First-principles data

At the r2SCAN meta-GGA level, TlSe-type InGaSe2 shows a volume of 26.1 Å³ per atom. At the r2SCAN meta-GGA level, Ti6O [P-31m, trigonal] shows a density of 4.72 g/cm³, an energy above competing phases of 12 meV/atom, a cohesive energy of 5.30 eV/atom and a states at Fermi level of 0.62 per eV per atom. At the r²SCAN+rVV10 level, CsGaSe3 [P21/c] shows an elongation of the equilibrium shape of 2.431, a flatness of the equilibrium shape of 1.07, a share of the equilibrium shape on its main form of face of 46 %, a mean surface energy of the equilibrium shape of 0.25 J/m², a formation energy of a 5 nm particle of -0.869 eV per atom and a sphericity of the equilibrium shape of 0.84. At the r2SCAN meta-GGA level, Nb15CoB16 [Cmm2, orthorhombic] shows a density of 7.48 g/cm³, an energy above competing phases of 55 meV/atom, a cohesive energy of 7.03 eV/atom and a states at Fermi level of 0.30 per eV per atom.